Relaxed structures from a DFT study of CHOH adsorbed on Ru(0001) precovered with 2.0 CH2CHCHCH2 per nm²

They can include metastable forms and reference structures, such as a clean host or a free molecule. Learned potentials proposed many of the starting structures, and made any amorphous part.

A slab (C9H14ORu64), relaxed in rev-vdW-DF2 with the first 32 atoms held:
88
Lattice="10.8425 0 0 -5.4212 9.3898 0 0 0 22.5" pbc="T T F"
Ru 0 1.565 6
Ru 2.711 1.565 6
Ru 5.421 1.565 6
Ru 8.132 1.565 6
Ru -1.355 3.912 6
Ru 1.355 3.912 6
Ru 4.066 3.912 6
Ru 6.777 3.912 6
Ru -2.711 6.26 6
Ru 0 6.26 6
Ru 2.711 6.26 6
Ru 5.421 6.26 6
Ru -4.066 8.607 6
Ru -1.355 8.607 6
Ru 1.355 8.607 6
Ru 4.066 8.607 6
Ru 1.355 0.783 8.138
Ru 4.066 0.783 8.138
Ru 6.777 0.783 8.138
Ru 9.487 0.783 8.138
Ru 0 3.13 8.138
Ru 2.711 3.13 8.138
Ru 5.421 3.13 8.138
Ru 8.132 3.13 8.138
Ru -1.355 5.477 8.138
Ru 1.355 5.477 8.138
Ru 4.066 5.477 8.138
Ru 6.777 5.477 8.138
Ru -2.711 7.825 8.138
Ru 0 7.825 8.138
Ru 2.711 7.825 8.138
Ru 5.421 7.825 8.138
Ru 0.009 1.569 10.248
Ru 6.764 3.922 10.243
Ru 2.71 1.576 10.278
Ru 5.438 1.568 10.259
Ru 8.134 1.552 10.255
Ru -1.341 3.908 10.254
Ru 1.366 3.896 10.262
Ru 4.067 3.907 10.262
Ru 5.415 6.248 10.272
Ru -2.702 6.258 10.257
Ru 0.007 6.258 10.269
Ru 2.725 6.251 10.271
Ru -4.072 8.602 10.286
Ru -1.34 8.596 10.28
Ru 1.354 8.61 10.286
Ru 4.069 8.606 10.271
Ru 4.035 0.765 12.32
Ru 2.746 3.128 12.322
Ru 5.4 3.071 12.348
Ru 8.131 3.141 12.324
Ru 4.083 5.437 12.341
Ru 1.334 5.453 12.347
Ru 6.787 5.482 12.309
Ru -2.695 7.856 12.317
Ru 1.416 0.753 12.403
Ru 6.747 0.846 12.392
Ru 9.512 0.808 12.371
Ru 0.033 3.164 12.385
Ru -1.349 5.469 12.376
Ru -0.029 7.819 12.352
Ru 2.698 7.812 12.43
Ru 5.454 7.781 12.383
H 8.157 0.098 13.358
C 0.02 1.558 13.639
C 6.564 2.419 14.221
C 1.506 6.827 14.186
C 7.95 4.544 14.27
H 6.966 5.111 14.293
H 1.474 5.694 14.336
H 4.059 5.711 14.323
C 4.041 6.852 14.301
H 5.632 3.03 14.425
C 7.825 3.131 14.463
C -1.697 5.327 14.52
H 0.61 7.28 14.648
C 2.763 7.452 14.559
C 5.297 7.521 14.552
H 6.446 1.471 14.771
H -1.867 6.329 14.933
H 6.11 6.907 14.948
O 0.043 1.592 15.007
H 8.627 2.612 14.996
H -0.879 4.787 15.015
H 5.233 8.509 15.022
H 2.741 8.354 15.177
H 0.938 1.874 15.291

A slab (C9H14ORu64), relaxed in rev-vdW-DF2 with the first 32 atoms held:
88
Lattice="10.8425 0 0 -5.4212 9.3898 0 0 0 22.5" pbc="T T F"
Ru 0 1.565 6
Ru 2.711 1.565 6
Ru 5.421 1.565 6
Ru 8.132 1.565 6
Ru -1.355 3.912 6
Ru 1.355 3.912 6
Ru 4.066 3.912 6
Ru 6.777 3.912 6
Ru -2.711 6.26 6
Ru 0 6.26 6
Ru 2.711 6.26 6
Ru 5.421 6.26 6
Ru -4.066 8.607 6
Ru -1.355 8.607 6
Ru 1.355 8.607 6
Ru 4.066 8.607 6
Ru 1.355 0.783 8.138
Ru 4.066 0.783 8.138
Ru 6.777 0.783 8.138
Ru 9.487 0.783 8.138
Ru 0 3.13 8.138
Ru 2.711 3.13 8.138
Ru 5.421 3.13 8.138
Ru 8.132 3.13 8.138
Ru -1.355 5.477 8.138
Ru 1.355 5.477 8.138
Ru 4.066 5.477 8.138
Ru 6.777 5.477 8.138
Ru -2.711 7.825 8.138
Ru 0 7.825 8.138
Ru 2.711 7.825 8.138
Ru 5.421 7.825 8.138
Ru 1.374 8.589 10.248
Ru -0.013 1.563 10.26
Ru 2.721 1.57 10.281
Ru 5.424 1.56 10.264
Ru 8.136 1.569 10.279
Ru -1.356 3.909 10.259
Ru 1.36 3.911 10.276
Ru 4.066 3.902 10.257
Ru 6.787 3.892 10.272
Ru -2.697 6.254 10.273
Ru 0.004 6.252 10.263
Ru 2.714 6.26 10.258
Ru 5.423 6.257 10.286
Ru -4.061 8.605 10.26
Ru -1.36 8.607 10.265
Ru 4.081 8.613 10.274
Ru 4.103 0.787 12.345
Ru 6.769 0.767 12.321
Ru 9.454 0.784 12.34
Ru -0.023 3.139 12.348
Ru 2.756 3.132 12.344
Ru -1.367 5.468 12.315
Ru 4.062 5.455 12.303
Ru 6.793 5.49 12.339
Ru -2.703 7.795 12.305
Ru 2.736 7.808 12.316
Ru 1.385 0.79 12.387
Ru 5.426 3.13 12.412
Ru 8.129 3.101 12.422
Ru 1.367 5.463 12.386
Ru -0.034 7.811 12.369
Ru 5.424 7.805 12.377
C 6.748 3.401 13.959
C 1.256 2.204 14.167
C 0.109 9.292 14.171
C 0.031 0.004 14.334
C 1.354 7.101 14.3
H 2.311 7.703 14.335
H 6.508 0.442 14.361
H 9.903 0.57 14.4
H 0.292 2.761 14.374
C 1.228 0.785 14.505
O 6.766 4.796 14.469
C 1.477 5.686 14.548
C 0.151 7.867 14.493
C 5.392 7.97 14.549
H 4.71 0.474 14.644
H 2.11 2.769 14.588
H 6.741 2.731 14.837
H 7.676 4.969 14.796
H 2.447 5.341 14.921
H 0.619 5.204 15.034
H 6.288 7.503 14.975
H 4.464 7.567 14.963
H 2.066 0.343 15.053
H -0.67 7.417 15.059

A slab (C9H14ORu64), relaxed in rev-vdW-DF2 with the first 32 atoms held:
88
Lattice="10.8425 0 0 -5.4212 9.3898 0 0 0 22.5" pbc="T T F"
Ru 0 1.565 6
Ru 2.711 1.565 6
Ru 5.421 1.565 6
Ru 8.132 1.565 6
Ru -1.355 3.912 6
Ru 1.355 3.912 6
Ru 4.066 3.912 6
Ru 6.777 3.912 6
Ru -2.711 6.26 6
Ru 0 6.26 6
Ru 2.711 6.26 6
Ru 5.421 6.26 6
Ru -4.066 8.607 6
Ru -1.355 8.607 6
Ru 1.355 8.607 6
Ru 4.066 8.607 6
Ru 1.355 0.783 8.138
Ru 4.066 0.783 8.138
Ru 6.777 0.783 8.138
Ru 9.487 0.783 8.138
Ru 0 3.13 8.138
Ru 2.711 3.13 8.138
Ru 5.421 3.13 8.138
Ru 8.132 3.13 8.138
Ru -1.355 5.477 8.138
Ru 1.355 5.477 8.138
Ru 4.066 5.477 8.138
Ru 6.777 5.477 8.138
Ru -2.711 7.825 8.138
Ru 0 7.825 8.138
Ru 2.711 7.825 8.138
Ru 5.421 7.825 8.138
Ru 0.008 1.575 10.24
Ru 5.438 1.564 10.247
Ru 8.132 1.562 10.249
Ru 2.713 1.576 10.271
Ru -1.342 3.906 10.256
Ru 1.367 3.896 10.269
Ru 4.082 3.9 10.274
Ru 6.771 3.917 10.259
Ru 5.425 6.25 10.265
Ru -2.7 6.269 10.258
Ru 0.011 6.259 10.279
Ru 2.723 6.256 10.268
Ru -4.071 8.604 10.28
Ru -1.348 8.601 10.288
Ru 1.357 8.609 10.29
Ru 4.071 8.606 10.276
Ru 4.046 0.772 12.31
Ru 6.77 0.795 12.339
Ru 2.728 3.131 12.319
Ru 4.076 5.447 12.319
Ru -1.356 5.477 12.333
Ru 6.817 5.506 12.317
Ru -2.692 7.864 12.33
Ru 1.414 0.76 12.399
Ru 9.505 0.818 12.372
Ru 5.395 3.115 12.409
Ru 0.028 3.172 12.384
Ru 8.126 3.165 12.365
Ru 1.329 5.462 12.358
Ru -0.034 7.803 12.352
Ru 2.7 7.824 12.433
Ru 5.457 7.783 12.385
H 8.175 0.128 13.378
C 0.016 1.563 13.639
C 7.99 4.553 14.17
C 1.496 6.825 14.207
H 4.022 5.741 14.311
C 4.026 6.874 14.303
H 7.092 5.207 14.359
H 1.476 5.696 14.366
C 6.512 2.517 14.468
C 7.818 3.145 14.481
C 5.259 3.192 14.588
H -1.953 5.04 14.595
C 2.747 7.47 14.563
C 5.288 7.533 14.553
H 6.516 1.432 14.671
H 0.6 7.271 14.673
H 4.414 2.595 14.941
O 0.026 1.591 15.006
H 8.636 2.604 14.964
H 5.273 4.212 14.982
H 6.094 6.916 14.959
H 5.231 8.523 15.018
H 2.721 8.374 15.177
H 0.89 1.948 15.299

A slab (C9H14ORu64), relaxed in rev-vdW-DF2 with the first 32 atoms held:
88
Lattice="10.8425 0 0 -5.4212 9.3898 0 0 0 22.5" pbc="T T F"
Ru 0 1.565 6
Ru 2.711 1.565 6
Ru 5.421 1.565 6
Ru 8.132 1.565 6
Ru -1.355 3.912 6
Ru 1.355 3.912 6
Ru 4.066 3.912 6
Ru 6.777 3.912 6
Ru -2.711 6.26 6
Ru 0 6.26 6
Ru 2.711 6.26 6
Ru 5.421 6.26 6
Ru -4.066 8.607 6
Ru -1.355 8.607 6
Ru 1.355 8.607 6
Ru 4.066 8.607 6
Ru 1.355 0.783 8.138
Ru 4.066 0.783 8.138
Ru 6.777 0.783 8.138
Ru 9.487 0.783 8.138
Ru 0 3.13 8.138
Ru 2.711 3.13 8.138
Ru 5.421 3.13 8.138
Ru 8.132 3.13 8.138
Ru -1.355 5.477 8.138
Ru 1.355 5.477 8.138
Ru 4.066 5.477 8.138
Ru 6.777 5.477 8.138
Ru -2.711 7.825 8.138
Ru 0 7.825 8.138
Ru 2.711 7.825 8.138
Ru 5.421 7.825 8.138
Ru 8.125 1.57 10.242
Ru -0.001 6.254 10.246
Ru 0.009 1.558 10.255
Ru 2.722 1.563 10.271
Ru 5.419 1.559 10.269
Ru -1.344 3.913 10.262
Ru 1.356 3.907 10.295
Ru 4.069 3.914 10.26
Ru 6.776 3.91 10.279
Ru -2.703 6.257 10.28
Ru 2.712 6.261 10.291
Ru 5.429 6.252 10.261
Ru -4.066 8.606 10.259
Ru -1.351 8.601 10.286
Ru 1.367 8.601 10.266
Ru 4.081 8.597 10.26
Ru 6.776 0.703 12.345
Ru 1.381 0.75 12.312
Ru 9.518 0.765 12.332
Ru 2.704 3.107 12.348
Ru 8.153 3.139 12.314
Ru 4.05 5.533 12.341
Ru 5.442 7.826 12.306
Ru -2.734 7.853 12.325
Ru 4.063 0.748 12.351
Ru 0.021 3.08 12.381
Ru 5.435 3.083 12.404
Ru -1.38 5.452 12.386
Ru 1.39 5.467 12.419
Ru 6.808 5.482 12.405
Ru -0.009 7.863 12.392
Ru 2.736 7.873 12.362
H 2.628 4.862 13.51
C 0.01 6.274 13.628
C 2.583 9.366 14.216
C 9.42 2.096 14.33
C 4.285 2.499 14.279
H 8.475 2.702 14.366
C 5.586 4.679 14.419
H 7.073 0.555 14.468
C 9.27 0.68 14.472
C -0.188 2.822 14.537
H 3.333 3.013 14.529
C 5.515 3.238 14.519
H 4.632 5.237 14.51
C 6.789 5.435 14.604
H 4.278 1.463 14.66
H 2.492 8.38 14.709
H 10.073 0.131 14.974
H 0.635 2.226 14.954
H 6.351 2.723 15.004
H -0.269 3.818 14.982
H 7.659 4.91 15.015
O -0.048 6.283 14.994
H 6.679 6.461 14.966
H -0.753 6.909 15.262

A slab (C9H14ORu64), relaxed in rev-vdW-DF2 with the first 32 atoms held:
88
Lattice="10.8425 0 0 -5.4212 9.3898 0 0 0 22.5" pbc="T T F"
Ru 0 1.565 6
Ru 2.711 1.565 6
Ru 5.421 1.565 6
Ru 8.132 1.565 6
Ru -1.355 3.912 6
Ru 1.355 3.912 6
Ru 4.066 3.912 6
Ru 6.777 3.912 6
Ru -2.711 6.26 6
Ru 0 6.26 6
Ru 2.711 6.26 6
Ru 5.421 6.26 6
Ru -4.066 8.607 6
Ru -1.355 8.607 6
Ru 1.355 8.607 6
Ru 4.066 8.607 6
Ru 1.355 0.783 8.138
Ru 4.066 0.783 8.138
Ru 6.777 0.783 8.138
Ru 9.487 0.783 8.138
Ru 0 3.13 8.138
Ru 2.711 3.13 8.138
Ru 5.421 3.13 8.138
Ru 8.132 3.13 8.138
Ru -1.355 5.477 8.138
Ru 1.355 5.477 8.138
Ru 4.066 5.477 8.138
Ru 6.777 5.477 8.138
Ru -2.711 7.825 8.138
Ru 0 7.825 8.138
Ru 2.711 7.825 8.138
Ru 5.421 7.825 8.138
Ru -1.343 8.599 10.24
Ru 0.008 1.572 10.273
Ru 2.725 1.563 10.255
Ru 5.428 1.564 10.264
Ru 8.131 1.551 10.285
Ru -1.357 3.914 10.268
Ru 1.371 3.911 10.27
Ru 4.069 3.899 10.263
Ru 6.785 3.9 10.257
Ru -2.709 6.259 10.273
Ru 0.004 6.262 10.289
Ru 2.721 6.256 10.274
Ru 5.417 6.264 10.268
Ru -4.066 8.596 10.256
Ru 1.36 8.605 10.259
Ru 4.076 8.598 10.261
Ru 1.327 0.791 12.326
Ru 6.787 0.799 12.314
Ru 9.496 0.812 12.335
Ru -0.004 3.138 12.295
Ru 5.426 3.123 12.333
Ru 8.141 3.088 12.341
Ru 4.051 5.446 12.329
Ru 1.375 5.505 12.322
Ru -2.724 7.831 12.329
Ru 0.044 7.828 12.34
Ru 4.095 0.773 12.395
Ru 2.663 3.136 12.406
Ru -1.331 5.472 12.384
Ru 6.752 5.501 12.374
Ru 2.706 7.799 12.426
Ru 5.393 7.839 12.386
C 4.089 8.102 13.955
C 5.616 4.651 14.162
C -1.539 8.797 14.161
H 1.62 0.954 14.326
C 2.579 1.565 14.289
H 8.089 3.514 14.337
C 8.133 4.646 14.293
H -2.505 8.217 14.323
H 5.61 3.538 14.368
O 9.509 0.105 14.471
C 3.797 0.819 14.506
C -1.417 5.231 14.549
C 6.874 5.319 14.489
C 2.436 2.97 14.571
H 4.711 5.109 14.604
H -0.689 8.251 14.606
H 8.598 0.298 14.786
H 4.082 7.425 14.829
H 1.448 3.3 14.906
H -0.639 4.543 14.895
H 4.596 1.275 15.098
H 3.26 3.452 15.108
H -1.408 6.191 15.078
H 6.852 6.256 15.053
